{"compound": "Ca2MnO4", "space_group": "Pbam", "system": "(010) surface, 4.6 Å thick", "method": "MACE-MPA-0 (machine-learned potential)", "surface energy σ [J/m^2]": 1.53}
{"compound": "CdAlSbSe", "space_group": "R3m", "system": "(11-20) surface, 15.2 Å film", "method": "mBEEF", "remark": "doubtful: it includes the strain energy of another functional's geometry", "surface energy σ [J/m^2]": 0.45}
{"compound": "Ba2CuO3", "space_group": "Immm", "system": "(100) surface, 9.4 Å thick", "method": "r²SCAN+rVV10", "surface energy σ [J/m^2]": 1.49}
{"compound": "AgAuPdSn", "space_group": "F-43m", "system": "(110) surface, 9.2 Å thick", "method": "BEEF-vdW", "remark": "doubtful: it includes the strain energy of another functional's geometry", "surface energy σ [J/m^2]": 0.58}
{"compound": "hexagonal K3Bi", "space_group": "P6_3/mmc", "system": "(0001) surface, 5.4 Å thick", "method": "HSE06", "surface energy σ [J/m^2]": 0.18}
{"compound": "MnPt3Cu", "space_group": "Cmcm", "system": "(010) surface, 9.2 Å thick", "method": "r²SCAN", "remark": "not the ground state", "surface energy σ [J/m^2]": 1.74}
{"compound": "Y3CuO6", "space_group": "P-1", "system": "(110) surface, 11.5 Å film", "method": "r²SCAN", "surface energy σ [J/m^2]": 1.19}
{"compound": "Cr8Co", "space_group": "I4/mmm", "system": "(110) surface, 11.9 Å thick", "method": "r²SCAN", "remark": "doubtful", "surface energy σ [J/m^2]": 2.74}
{"compound": "Mn4FePtNi4", "space_group": "P4mm", "system": "(110) surface, 6.1 Å thick", "method": "r²SCAN", "surface energy σ [J/m^2]": 2.03}
{"compound": "Sc4ZrRh5", "space_group": "P4/mmm", "system": "(101) surface, 12.4 Å film", "method": "HSE06", "remark": "doubtful: it includes the strain energy of another functional's geometry", "surface energy σ [J/m^2]": 2.11}
{"compound": "AgZn2AlSe4", "space_group": "I-42m", "system": "(100) surface, 8.6 Å film", "method": "HSE06", "surface energy σ [J/m^2]": 0.58}
{"compound": "SrPt2GaAl", "space_group": "I-4m2", "system": "(100) surface, 4.2 Å film", "method": "MACE-MPA-0 (machine-learned potential)", "surface energy σ [J/m^2]": 0.96}
{"compound": "In3BiTe4", "space_group": "I4/mmm", "system": "(100) surface, 15.6 Å thick", "method": "PBEsol", "surface energy σ [J/m^2]": 0.29}
{"compound": "BiGaTeO6", "space_group": "P312", "system": "(11-20) surface, 5.2 Å film", "method": "PBEsol", "surface energy σ [J/m^2]": 1.04}
{"compound": "Pb4CdS5", "space_group": "I4", "system": "(110) surface, 19.4 Å thick", "method": "r²SCAN+rVV10+SOC", "remark": "doubtful: it includes the strain energy of another functional's geometry", "surface energy σ [J/m^2]": 0.39}
{"compound": "Cu2AsSe2S", "space_group": "Cmc21", "system": "(010) surface, 3.7 Å film", "method": "PBEsol", "surface energy σ [J/m^2]": 0.18}
{"compound": "Zr3Ti3GeSi2", "space_group": "P-62m", "system": "(10-10) surface, 6.1 Å thick", "method": "PBEsol", "surface energy σ [J/m^2]": 2.59}
{"compound": "TiSe", "space_group": "Pnma", "system": "(110) surface, 7.5 Å film", "method": "LDA", "remark": "doubtful: it includes the strain energy of another functional's geometry", "surface energy σ [J/m^2]": 1.47}
{"compound": "CaMgGe", "space_group": "P4/nmm", "system": "(100) surface, 13.1 Å film", "method": "BEEF-vdW", "remark": "doubtful: it includes the strain energy of another functional's geometry", "surface energy σ [J/m^2]": 0.90}
{"compound": "In2GeS", "space_group": "I-42d", "system": "(110) surface, 6.3 Å thick", "method": "PBEsol", "surface energy σ [J/m^2]": 0.51}
{"compound": "V6Mo", "space_group": "R-3", "system": "(11-20) surface, 5.6 Å thick", "method": "MACE-MPA-0 (machine-learned potential)", "surface energy σ [J/m^2]": 2.90}
{"compound": "Mg2CdZnO4", "space_group": "I-42m", "system": "(100) surface, 4.7 Å film", "method": "MACE-MPA-0 (machine-learned potential)", "surface energy σ [J/m^2]": 2.01}
{"compound": "MoCr", "space_group": "Fd-3m", "system": "(110) surface, 8.5 Å thick", "method": "PBEsol", "surface energy σ [J/m^2]": 3.21}
{"compound": "SrAl2", "space_group": "P6/mmm", "system": "(11-20) surface, 13.9 Å thick", "method": "r²SCAN", "remark": "doubtful: it includes the strain energy of another functional's geometry", "surface energy σ [J/m^2]": 1.09}